DFT results

* tetragonal WRuN [P4/nmm]: PET-OMat-S (machine-learned potential) isotropic shear modulus μ (Hill approximation) 139.3 GPa, modulus of elasticity (Hill average) 365.7 GPa, C11 628.9 GPa, C12 216.1 GPa, C13 197.8 GPa, C33 473.9 GPa
* monoclinic YAl5N6 [C2/m]: DFT (PBE) isotropic shear modulus μ (Hill approximation) 144.7 GPa, modulus of elasticity (Hill average) 354.8 GPa, Poisson's ratio (Voigt–Reuss–Hill average) 0.226, polycrystalline longitudinal sound velocity 9.589 km s⁻¹, isotropic aggregate V_S 5.703 km s⁻¹, θ_D from elastic constants 885.2 K
* rhombohedral HfSiC2 [R3m]: PET-OMAD-S (machine-learned potential) (remark: doubtful: the cell is unstable against strain in DFT) isotropic shear modulus μ (Hill approximation) 54.04 GPa, modulus of elasticity (Hill average) 146.2 GPa, C11 285.0 GPa, C12 94.32 GPa, C13 100.5 GPa, C33 334.7 GPa
* tetragonal Bi2ZnS4 [I-42d]: PET-OMAD-S (machine-learned potential) isotropic shear modulus μ (Hill approximation) 20.46 GPa, modulus of elasticity (Hill average) 54.81 GPa, C11 97.36 GPa, C12 32.91 GPa, C13 44.57 GPa, C33 74.02 GPa
* rhombohedral ordered MgSi0.5Ge0.5O3 [R3]: MACE-MPA-0 (machine-learned potential) isotropic shear modulus μ (Hill approximation) 104.0 GPa, modulus of elasticity (Hill average) 261.4 GPa, maximum zone-centre vibrational frequency of the computational cell 740.9 cm⁻¹, enthalpy of mixing ΔH_mix from the R32 end members MgGeO3 and MgSiO3 0.037 meV atom⁻¹, Poisson's ratio (Voigt–Reuss–Hill average) 0.257, polycrystalline longitudinal sound velocity 8.593 km s⁻¹
* hexagonal ordered InTe0.5Se0.5 [P63mc]: PBEsol+D3 isotropic shear modulus μ (Hill approximation) 15.37 GPa, modulus of elasticity (Hill average) 39.74 GPa, C11 60.09 GPa, C12 21.35 GPa, C13 18.59 GPa, C33 51.42 GPa
* cubic Ba2NbRuO6 [Fm-3m]: MACE-MPA-0 (machine-learned potential) isotropic shear modulus μ (Hill approximation) 65.94 GPa, modulus of elasticity (Hill average) 173.5 GPa, maximum zone-centre vibrational frequency of the computational cell 684.2 cm⁻¹, enthalpy of mixing ΔH_mix from the Pm-3m end members BaNbO3 and BaRuO3 -118.1 meV atom⁻¹, Poisson's ratio (Voigt–Reuss–Hill average) 0.316, polycrystalline longitudinal sound velocity 6.014 km s⁻¹
* orthorhombic HfTa2Si6 [C222]: PET-MAD-S 1.6 (machine-learned potential) isotropic shear modulus μ (Hill approximation) 125.1 GPa, modulus of elasticity (Hill average) 297.2 GPa, Poisson's ratio (Voigt–Reuss–Hill average) 0.188, polycrystalline longitudinal sound velocity 6.068 km s⁻¹, isotropic aggregate V_S 3.761 km s⁻¹, θ_D from elastic constants 502.9 K